Computed values

HSE06 gives an O vacancy near the interface of amorphous Al2O3 on ZnO(11-20) (5.3 Å into the amorphous Al2O3 from interface 1, at a site bonded to 3 Al, Fermi level at the VBM of ZnO, against O2 molecules) (remark: one site in one model; not converged with the cell's size; not checked against measurements) a defect formation energy in charge state +1 of 3.48 eV.
r²SCAN-D4//ωB97X-D3(BJ) gives the gas-phase ligand exchange TiHBr3 + SiH4 → TiH2Br2 + SiH3Br (remark: not checked against measurements; the saddle lies below the separated products) a H(TS) − H(separated reactants) at 298 K on the singlet (S = 0) surface of 88.1 kJ mol⁻¹.
optB86b-vdW on r²SCAN geometries gives magnesium impurity atoms dissolved in HfC (Fm-3m, cubic) (rich limits set by the pure elements or spontaneous vacancies, ignoring other compounds) (remark: not checked against measurements) an activation energy for interstitial diffusion at equilibrium under Hf-rich conditions, referenced to the most stable site of 5.43 eV and an activation energy for interstitial diffusion at equilibrium under C-rich conditions, referenced to the most stable site of 6.85 eV.
rev-vdW-DF2 predicts that AbA BcB-stacked Janus bilayer WSSe (Se-W-S/S-W-Se) (at +4% biaxial strain, sites lettered from the bottom, anions in capitals) (remark: not checked against measurements) has a potential step (top vacuum minus bottom vacuum) of -83.9 mV, an interlayer shear mode frequency in the rigid-layer approximation of 17.1 cm-1, an interlayer breathing mode frequency in the rigid-layer approximation of 29.0 cm-1, a ΔE<sub>VB</sub> at K (two highest valence bands) of 90 meV and a ΔV (electrostatic potential averaged over atomic sites, top layer − bottom layer) of -84.1 mV.
ωB97M-V/SMD//B3LYP-D4 predicts that the first intermediate in the aqueous cleavage of the Si-N bond of SiCl(OH)2-NHSiH3 (a cluster model of nitride with leftover Cl) by OH⁻ with N(CH3)4⁺ (3 further explicit waters, etchant at 1 mol/L, its parts already together, associative path; at this point: adduct) has a Si–N(leaving group) Wiberg bond index of 0.77, an IAO atomic charge at the Si centre of 1.76 e and an IAO partial charge of the leaving nitrogen atom of -1.18 e.
rev-vdW-DF2//r²SCAN+rVV10 predicts that the reaction Ga(OCH3)* + F* + Si(CH3)3(OCH3)(g) → Ga(OCH3)2* + SiF(CH3)3(g) at a top Ga atom (originally bonded to 3 N and 3 F) on GaN(0001) with 0.75 ML F (relative to top-layer Ga) (1.40 nm² cell) (remark: not checked against measurements; the polar slab has an unscreened field) has a ligand-uptake reaction energy of -0.71 eV.
HSE06 predicts that Cu substituting for Ga in cubic GaP (charge -1, spin 1/2, about C1 symmetry, nucleus: Ga with 4 P at 2.36 to 2.38 Å, 3.75 Å from the atom with the most spin, mean of 2 alike) (remark: the isotropic part lacks core polarization) has a gallium-69 hyperfine parameter along the principal axis of weakest coupling of 18.2 MHz, a ⁶⁹Ga A-tensor eigenvalue of intermediate magnitude of 19.2 MHz and a gallium-69 hyperfine parameter along the principal axis of strongest coupling of 37.5 MHz.
HSE06 on r²SCAN geometries predicts that a single interstitial Pt atom in a-InGaZnO<sub>4</sub> (charge +4, Fermi level at mid-gap, mean over cells' lowest sites) (remark: not checked against measurements; a learned potential made the glass) has a dissolution energy with respect to a free Pt atom of -4.40 eV.
r²SCAN+rVV10 gives the reaction Ge-O-H* + Ti(OMe)4 → Ge-O-Ti(OMe)3* + MeOH (next cycle's ligand exchange; following O-H* + GeCl4 → O-GeCl3* + HCl and then O-GeCl3* + H2O → O-GeCl2(OH)* + HCl and then O-GeCl2(OH)* + H2O → O-GeCl(OH)2* + HCl and then O-GeCl(OH)2* + H2O → O-Ge(OH)3* + HCl; the grafted Ge is bonded to one O of the surface) on α-cristobalite SiO<sub>2</sub>(101) with a single-silanol surface concentration of 4.9 × 10¹⁴ cm⁻² (1.63 nm² cell) a TS bond length of the new H-O bond of 1.25 Å, a TS bond length of the new Ti-O bond of 2.15 Å, a TS bond length of the scissile O-H bond of 1.18 Å, a TS bond length of the scissile Ti-O bond of 2.05 Å and an imaginary wavenumber of the transition state (lower limit) of 687 cm-1.
PBE0-D3(BJ) on r²SCAN+rVV10 geometries predicts that the reaction Si-H + CH3OH → Si-OCH3 + H2 of one molecule with one Si-H bond in a-Si:H (10% H, H<sub>12</sub>Si<sub>108</sub> cell) (at one 1.5 Å bond picked as typical, with the attacked Si bonded to H at 1.50, Si at 2.38, Si at 2.39 and Si at 2.41 Å, and the leaving H to 1 Si) (remark: barely checked against measurements; a learned potential made the glass; probably about 0.2 eV too low, to judge by coupled cluster on molecules) has an activation energy E<sub>a</sub> from the lowest-energy pre-reaction state at the bond of 2.37 eV.
LAK on r²SCAN geometries predicts that F-doped α-Ga<sub>2</sub>O<sub>3</sub> (space group R-3c), 1.04% F on the O sublattice, 6.5×10²⁰ cm⁻³ (periodic array of neutral dopants, at the undoped r2SCAN lattice, no spin-orbit coupling) (remark: not checked against measurements) has a calculated E<sub>C</sub> − E<sub>V</sub> of the undoped host of 3.834 eV.
harmonic transition-state theory on r²SCAN+rVV10//rev-vdW-DF2 predicts that the reaction Mo(acac)3* → Mo(acac)2* + acac* on Mo(110) precovered with 9.1 O per nm² (1.75 nm² cell, acac: acetylacetonate) (remark: the same calculation in rev-vdW-DF2 missed its lab check on clean surfaces' barriers; a lower path may have been missed; may be too fast, as any rise to the separated fragments isn't counted) has a decadic logarithm of the forward rate coefficient in s⁻¹ at 200 °C of 10.8, a decadic logarithm of the forward rate coefficient in s⁻¹ at 300 °C of 11.2, a decadic logarithm of the forward rate coefficient in s⁻¹ at 400 °C of 11.4 and a log10 of the reactive sticking coefficient at 300 °C, neglecting site blocking by the layer of 0.0.
r²SCAN+rVV10 gives an unsupported (010) nanosheet comprising 6 cationic layers of orthorhombic Pca21-Hf<sub>0.5</sub>Zr<sub>0.5</sub>O<sub>2</sub> (polar axis c, Hf and Zr in alternate planes, 2×1 cell, bare, doped with 1 Ge for Hf per 53 Å² cell, dopants in the middle layers) (remark: not checked against measurements) a ΔE<sub>sol</sub>(Ge) (rutile GeO<sub>2</sub> in, monoclinic HfO<sub>2</sub> out) of 0.336 eV per Ge and an unsigned change in vacuum-level step relative to the undoped film of 0.24 eV.
HSE06 predicts that the Ca–C complex (Ca<sub>Hf</sub>–C<sub>O</sub>) in m-HfO<sub>2</sub> (charge 0, spin 1, on the O site with 3 Hf at a mean 2.08 Å, about C1 symmetry, nucleus: O with 4 Hf at 2.10 to 2.28 Å, 2.57 Å from the atom with the most spin) has an a<sub>iso</sub>(¹⁷O) of -13.3 MHz, an anisotropic ¹⁷O hyperfine coupling constant b (A∥ = a + 2b) of -3.09 MHz, a ¹⁷O C<sub>Q</sub> of -1.10 MHz, a η of 0.43, a spin-up minus spin-down electron count in the atom's Voronoi cell of 0.044 electrons and a s-orbital spin population in the atom's PAW sphere of 0.003 electrons.
DD-RSH-CAM predicts that interstitial Li in ZnTe (F-43m) (remark: the guest may have taken a host atom's site; this charge state isn't settled) has a r<sub>min</sub>(Li–Te), charge state q = -1 of 2.55 Å.
r²SCAN gives an O atom (bonded to 1 In and 3 Ga; to 1 In and 2 Ga without the defect; 3.40 Å from the defect) at an O vacancy (charge 0; the missing O was bonded to 3 Ga; nearest metals Ga at 1.6 Å, Ga at 2.5 Å, Zn at 2.6 Å, Ga at 2.6 Å and Ga at 3.3 Å) in amorphous InGaZnO_x (In/Ga/Zn molar ratio 1/3/2) (remark: such values missed their lab check; a learned potential made the glass) a ¹⁷O QCC (C_Q) of 2.19 MHz and a quadrupole asymmetry parameter η of 0.49.
LAK on r²SCAN geometries gives an O atom (bonded to 1 In, 1 Ga and 2 Zn; 2.71 Å from the defect) at an O vacancy holding one H (charge +1; as H on metal; the missing O was bonded to 2 In and 2 Zn; nearest metals Zn at 2.0 Å, In at 2.1 Å, In at 2.1 Å, Ga at 3.7 Å and Ga at 3.7 Å) in amorphous InGaZnO_x (In/Ga/Zn molar ratio 5/1/6) (remark: such values missed their lab check; a learned potential made the glass; includes a lasting rearrangement of the glass) a ¹⁷O QCC (C_Q) of -3.54 MHz.
HSE06 on r²SCAN geometries gives an O atom (neighbours Ga at 1.81 Å (which has 4 O), Ga at 1.88 Å (5 O), In at 2.10 Å (6 O); 3.44 Å from the defect) at an O vacancy (charge 0; the missing O was bonded to 3 In and 1 Ga; nearest metals In at 1.9 Å, In at 2.1 Å, In at 2.4 Å, Ga at 2.4 Å and Ga at 3.7 Å) in amorphous InGaZnO_x (In/Ga/Zn molar ratio 3/2/1) (remark: such values missed their lab check; a learned potential made the glass; it may ionize in a larger cell; the sign means little, as η is near 1) a ¹⁷O QCC (C_Q) of 4.06 MHz and a quadrupole asymmetry parameter η of 0.86.
PBEsol on HSE06 geometries gives the Cr–Ga complex (Cr<sub>i</sub>–Ga<sub>Si</sub>) in Si-I (charge 0, spin 5/2, about C3v symmetry, nucleus: Si with 4 Si at 2.36 Å, 4.53 Å from the atom with the most spin, mean of 3 alike) (remark: the isotropic part lacks core polarization) a ²⁹Si Fermi contact term of -4.35 MHz and a ²⁹Si anisotropic hyperfine parameter b (with A∥ = a + 2b) of -0.13 MHz.
ωB97X-D3(BJ) predicts that the reactant complex of the gas-phase silylation WOF4 + SiH2Cl2 → WO(SiHCl2)F3 + HF (singlet) has a H-F internuclear distance for the bond formed in going from reactants to products of 2.77 Å and a hydrogen-fluorine bond order from Mayer analysis for the bond that the reaction forms of 0.00.
PBEsol on HSE06 geometries gives Pt substituting for Hf in ordered Hf<sub>0.5</sub>Zr<sub>0.5</sub>O<sub>2</sub> (Pc, monoclinic) (polar orthorhombic phase, Hf and Zr in alternate (001) planes, charge -1, spin 1/2, about C1 symmetry, nucleus: Zr with 7 O at 2.03 to 2.28 Å, 3.22 Å from the atom with the most spin) (remark: hardly checked against measurements for such a metal; the isotropic part lacks core polarization) a b(⁹¹Zr) (axial hf coupling, A∥ = a + 2b) of 0.22 MHz.
PBEsol predicts that ZrO<sub>2</sub>:(La,W) in the polar Pca2₁ phase, on 6.25% and 3.12% of cation sites respectively (stress-free, one quasi-random Zr29La2WO64 cell, uniform polarization reversal through the tetragonal structure) (remark: the same calculation in r2SCAN+rVV10 missed its lab check; real films switch at far lower fields) has a homogeneous-switching coercive field from the path's steepest slope, forward of 6.4 MV/cm and an E<sub>c</sub> (intrinsic, max. path slope, backward) of 8.0 MV/cm.
rev-vdW-DF2 gives the band of the Sn-O stretch of O bonded to Mo and two Sn (3 modes per cell) at the reacting site after the step MoO2Cl2 → MoO2Cl* + Cl* on adsorbate-free rutile SnO<sub>2</sub>(110) (1.3 nm² cell) (remark: the product may have lower forms) an average length of the stretching bonds of 2.135 Å.
DD-PBE0 on HSE06 geometries predicts that the Ga–Ga complex (Ga<sub>Si</sub>–Ga<sub>Si</sub>) in 4H-SiC (P6<sub>3</sub>mc, hexagonal) (4H polytype, charge -1, spin 1/2, on the hexagonal site of Si and the hexagonal site of Si, about Cs symmetry, nucleus: Ga with 4 C at 1.98 to 2.03 Å, part of the defect, 2.01 Å from the atom with the most spin, mean of 2 alike) (remark: the isotropic part lacks core polarization) has a Fermi contact term for ⁶⁹Ga of -98.9 MHz and a Ga-69 dipolar hyperfine constant A<sub>dip</sub> (A∥ = A<sub>iso</sub> + 2A_dip) of 22.7 MHz.